Calculated properties

A thin (110)-oriented layer of AlP (~10 Å thick, outermost P replaced by As) was studied in HSE06@PBE, where its EA equals 4.42 eV. Within PBE0@PBE, chalcopyrite ZnGeAs₂(110) surface (7.9 Å thick film) is found to have an EA of 4.03 eV. In the lab, ZnGeAs2 (chalcopyrite, I-42d) shows an electron affinity of 4.2 eV. Within MACE-MPA-0 (machine-learned potential), AuCuSn₈ [C222, no. 21] (remark: without LO-TO splitting) is found to have a highest phonon wavenumber at q = 0 (without LO–TO splitting) of 130 cm-1. Within PET-MAD-S 1.6 (machine-learned potential), the (11-20) surface of hcp Rh [P63/mmc] (9.5 Å film) is found to have a γ_surf of 2.58 J m-2. Cd₂PCl(112̄0) surface [P3m1, no. 156] (8.6 Å thick film) was studied in SCAN (remark: doubtful: it includes the strain energy of another functional's geometry), where its γ_surf equals 0.23 J m-2. A neutral nitrogen vacancy (site 6 of 6) in InGa₂Al₃N₆ [Cm, no. 8] (simulation box of 36 atoms) was studied in DFT (PBE), where its mean outward displacement of first-shell atoms from the defect site equals -0.010 angstrom and its maximum host-atom displacement equals 0.337 angstrom. Within DFT (PBE), ordered Mg₀.₅Zn₀.₅O(010) surface [C2/m, no. 12] (6.1 Å thick film) is found to have an EA of 3.93 eV. Within DFT (PBE), PtCoO₂ delafossite(112̄0) surface (7.1 Å thick film) is found to have a ⟨d_NN⟩ of 1.909 angstrom, a slab thickness between the outermost nuclei of 5.673 angstrom and a minimum atomic pair distance r_min of 1.862 angstrom. A two-dimensional (2D) nanosheet of ordered W₀.₅Mo₀.₅Te₂ [Pmn2₁, no. 31] (1L) was studied in DFT (LDA) (remark: doubtful: it includes the strain energy of another functional's geometry), where its enthalpy of formation equals -0.15 eV/atom. MoGeSi(100) surface [Pmn2₁, no. 31] (10.1 Å thick film) was studied in DFT (PBE), where its mean density of states in a window of roughly ±0.2 eV centred on E_F equals 0.248 states/eV per atom. Within PET-MAD-S 1.6 (machine-learned potential), Hf₂TiN₂ [P2/m, no. 10] is found to have an incompressibility of 185 GPa. Within DFT (PBEsol), a vanadium substitutional on tantalum in TaMoS₃Te [P3m1, no. 156] (1 out of 4) (remark: doubtful: it includes the strain energy of another functional's geometry) is found to have a substitution energy of 0.61 eV. Within PBEsol+D3(BJ), a two-dimensional (2D) nanosheet of In₄TeSe₂S [Pm, no. 6] (1L) is found to have an effective mass of electrons of 0.20 m_e. Within PBEsol+D3(BJ), CaPb3I8 [P-3m1] is found to have an isotropic shear modulus μ (Hill approximation) of 10.54 GPa, a Hill Young's modulus E_H of 27.66 GPa, an elastic tensor component C11 of 37.91 GPa, an elastic tensor component C12 of 13.43 GPa, an elastic tensor component C13 of 20.23 GPa and an elastic tensor component C33 of 37.82 GPa. β-Si₃N₄(0001) surface (7.3 Å thick film) was studied in DFT (r2SCAN) (remark: doubtful: it includes the strain energy of another functional's geometry), where its γ_surf equals 3.01 J m-2. In experiments on Si3N4 (phase not stated), the mean surface energy is 1.8 J/m² (clean powder). Within PET-MAD-S 1.6 (machine-learned potential), GaAuS₃ [Cc, no. 9] is found to have an elastic-constant Debye temperature T_D of 224.1 K.